First-principles data

LAK ΔSCF on r²SCAN geometries run on amorphous InGaZnO_x (In/Ga/Zn molar ratio 2/2/1), Zn atom (neighbours O at 1.89, 1.93, 1.95 and 2.08 Å; nearest metal Zn at 3.10 Å; 2.47 Å from the defect) at interstitial H (charge +1; as a hydroxyl; nearest metals Zn at 2.5 Å, Zn at 2.6 Å, Ga at 2.7 Å, In at 2.7 Å and In at 2.9 Å) (remark: not checked against measurements; a learned potential made the glass; without the cell's charged background, about 0.2 eV higher per unit of positive charge) finished: core-level Zn 2p binding-energy shift (relative to its element's mean in the defect-free film) = -0.33 eV
r²SCAN+rVV10//rev-vdW-DF2 run on adlayer of dmpd on Ru(10-11), 1.59 nm² cell, dmpd: 2,4-dimethylpentadienyl (remark: not checked against measurements; a forced packing, past saturation) finished: mean formation energy per adsorbate (3.2 per nm², against CH4(g) and H2(g)) = 5.73 eV, mean formation energy per adsorbate (3.8 per nm², against CH4(g) and H2(g)) = 6.44 eV
HSE06 ΔSCF on r²SCAN geometries run on amorphous indium-gallium oxide (1:1 In:Ga), In atom (with a share of the trapped electrons; neighbours O at 2.10, 2.17, 2.40 and 2.64 Å; nearest metal In at 3.02 Å; 4.35 Å from the defect) at interstitial H (charge -1; as a hydroxyl; nearest metals Ga at 2.4 Å, Ga at 2.4 Å, Ga at 2.6 Å, In at 2.9 Å and In at 3.1 Å) (remark: not checked against measurements; a learned potential made the glass; it may ionize in a larger cell; metals trap two of the electrons, and in HSE06 such forms are almost never as stable as charge +1; includes a lasting rearrangement of the glass; without the cell's charged background, about 0.2 eV higher per unit of positive charge) finished: core-level In 3d binding-energy shift (relative to its element's mean in the defect-free film) = -0.65 eV
r2SCAN meta-GGA run on HfBe2 (P6/mmm) (remark: not checked against measurements; the lattice has imaginary phonons at 295 K in one or more functionals) finished: share of the Fermi surface area (open sheets) = 85 %, share of the Fermi surface area (closed hole pockets) = 15 %